DFT results

hexagonal MoW2NbSe8 (space group P-6m2), ε_biax = -3% in the (0001) plane / GFN1-xTB (tight binding) / volume: 18 A^3/atom